{"formula": "Cl4 Cs1 Hg1 Rb1", "sg": "Ama2", "xc": "an optimally tuned hybrid (PBE-based)", "tuned short-range exact-exchange mixing parameter [%]": 42.7, "⟨r²⟩ − ⟨r⟩² of the Wannier function used for tuning [Å²]": 5.05}
{"formula": "Ba2 Cl1 Cu1 O2", "sg": "R3m", "xc": "an optimally tuned hybrid (PBE-based)", "tuned short-range exact-exchange mixing parameter [%]": 28.8, "⟨r²⟩ − ⟨r⟩² of the Wannier function used for tuning [Å²]": 1.33}
{"formula": "LaZnNTe", "sg": "Pna21", "xc": "an optimally tuned hybrid (PBE-based)", "tuned short-range exact-exchange mixing parameter [%]": 32.2, "⟨r²⟩ − ⟨r⟩² of the Wannier function used for tuning [Å²]": 3.48}
{"formula": "Ge1 O6 Si2", "sg": "C2", "xc": "an optimally tuned hybrid (PBE-based)", "tuned short-range exact-exchange mixing parameter [%]": 35.2, "⟨r²⟩ − ⟨r⟩² of the Wannier function used for tuning [Å²]": 1.36}
{"formula": "F3 K1 Pb1", "sg": "R3c", "xc": "an optimally tuned hybrid (PBE-based)", "tuned short-range exact-exchange mixing parameter [%]": 38.2, "⟨r²⟩ − ⟨r⟩² of the Wannier function used for tuning [Å²]": 2.26}
{"formula": "F6 Rb1 Ta1", "sg": "Fm-3m", "xc": "an optimally tuned hybrid (PBE-based)", "tuned short-range exact-exchange mixing parameter [%]": 46.2, "⟨r²⟩ − ⟨r⟩² of the Wannier function used for tuning [Å²]": 2.44}
{"formula": "Au1 Cs2 S4 Ta1", "sg": "C2", "xc": "an optimally tuned hybrid (PBE-based)", "tuned short-range exact-exchange mixing parameter [%]": 26.3, "⟨r²⟩ − ⟨r⟩² of the Wannier function used for tuning [Å²]": 2.61}
{"formula": "GaPO4", "sg": "I-4", "xc": "an optimally tuned hybrid (PBE-based)", "tuned short-range exact-exchange mixing parameter [%]": 36.0, "⟨r²⟩ − ⟨r⟩² of the Wannier function used for tuning [Å²]": 1.49}
{"formula": "Bi2 O6 Sr1", "sg": "P-31m", "xc": "an optimally tuned hybrid (PBE-based)", "tuned short-range exact-exchange mixing parameter [%]": 20.3, "⟨r²⟩ − ⟨r⟩² of the Wannier function used for tuning [Å²]": 0.95}
{"formula": "Ba2 F3 I1", "sg": "P-3m1", "xc": "an optimally tuned hybrid (PBE-based)", "tuned short-range exact-exchange mixing parameter [%]": 50.4, "⟨r²⟩ − ⟨r⟩² of the Wannier function used for tuning [Å²]": 2.42}
{"formula": "cubic CsClO4", "xc": "an optimally tuned hybrid (PBE-based)", "tuned short-range exact-exchange mixing parameter [%]": 45.5, "⟨r²⟩ − ⟨r⟩² of the Wannier function used for tuning [Å²]": 2.59}
{"formula": "CaAlTaO5", "sg": "C2/c", "xc": "an optimally tuned hybrid (PBE-based)", "tuned short-range exact-exchange mixing parameter [%]": 29.8, "⟨r²⟩ − ⟨r⟩² of the Wannier function used for tuning [Å²]": 1.05}
{"formula": "thiogallate-type CdAl2Se4", "xc": "an optimally tuned hybrid (PBE-based)", "tuned short-range exact-exchange mixing parameter [%]": 35.9, "⟨r²⟩ − ⟨r⟩² of the Wannier function used for tuning [Å²]": 2.66}
{"formula": "S4 Si1 Zn2", "sg": "Pmn21", "xc": "an optimally tuned hybrid (PBE-based)", "tuned short-range exact-exchange mixing parameter [%]": 33.0, "⟨r²⟩ − ⟨r⟩² of the Wannier function used for tuning [Å²]": 1.97}
{"formula": "O3 Rb2 Ti1", "sg": "Cmce", "xc": "an optimally tuned hybrid (PBE-based)", "tuned short-range exact-exchange mixing parameter [%]": 25.4, "⟨r²⟩ − ⟨r⟩² of the Wannier function used for tuning [Å²]": 1.31}
{"formula": "Hf2 N5 Sc1 Ti1", "sg": "Cm", "xc": "an optimally tuned hybrid (PBE-based)", "tuned short-range exact-exchange mixing parameter [%]": 13.5, "⟨r²⟩ − ⟨r⟩² of the Wannier function used for tuning [Å²]": 1.89}
{"formula": "Cs1 Cu1 O1", "sg": "Cmcm", "xc": "an optimally tuned hybrid (PBE-based)", "tuned short-range exact-exchange mixing parameter [%]": 27.8, "⟨r²⟩ − ⟨r⟩² of the Wannier function used for tuning [Å²]": 2.00}
{"formula": "rock-salt RbBr", "sg": "Fm-3m", "xc": "an optimally tuned hybrid (PBE-based)", "tuned short-range exact-exchange mixing parameter [%]": 53.3, "⟨r²⟩ − ⟨r⟩² of the Wannier function used for tuning [Å²]": 1.97}
{"formula": "vacancy-ordered double perovskite Rb2TiI6", "xc": "an optimally tuned hybrid (PBE-based)", "tuned short-range exact-exchange mixing parameter [%]": 42.6, "⟨r²⟩ − ⟨r⟩² of the Wannier function used for tuning [Å²]": 2.45}
{"formula": "Bi1 Cs1 F2 O1", "sg": "Pnma", "xc": "an optimally tuned hybrid (PBE-based)", "tuned short-range exact-exchange mixing parameter [%]": 19.8, "⟨r²⟩ − ⟨r⟩² of the Wannier function used for tuning [Å²]": 1.79}
{"formula": "O1 S1 Th1", "sg": "P4/nmm", "xc": "an optimally tuned hybrid (PBE-based)", "tuned short-range exact-exchange mixing parameter [%]": 28.8, "⟨r²⟩ − ⟨r⟩² of the Wannier function used for tuning [Å²]": 2.41}
{"formula": "cubic double perovskite Sr2AlNbO6", "xc": "an optimally tuned hybrid (PBE-based)", "tuned short-range exact-exchange mixing parameter [%]": 25.6, "⟨r²⟩ − ⟨r⟩² of the Wannier function used for tuning [Å²]": 1.19}
{"formula": "Ba1 Li2 O8 W2", "sg": "P321", "xc": "an optimally tuned hybrid (PBE-based)", "tuned short-range exact-exchange mixing parameter [%]": 30.7, "⟨r²⟩ − ⟨r⟩² of the Wannier function used for tuning [Å²]": 3.17}
{"formula": "O3 Se1 Th2", "sg": "P4/nmm", "xc": "an optimally tuned hybrid (PBE-based)", "tuned short-range exact-exchange mixing parameter [%]": 32.2, "⟨r²⟩ − ⟨r⟩² of the Wannier function used for tuning [Å²]": 2.70}